Compound	System	Theory	Remark	Nuclear quadrupole coupling constant C_Q of ¹⁷O [MHz]
a-InGaZnO4	O atom (bonded to 1 Ga and 3 Zn; to 1 Ga and 2 Zn without the defect; 3.57 Å from the defect) at an O vacancy holding one H (charge +1; as H on metal; the missing O was bonded to 1 In, 1 Ga and 2 Zn; nearest metals Ga at 1.9 Å, In at 2.3 Å, Zn at 2.6 Å, Zn at 3.1 Å and In at 3.6 Å)	LAK on r²SCAN geometries	such values missed their lab check; a learned potential made the glass; includes a lasting rearrangement of the glass	2.85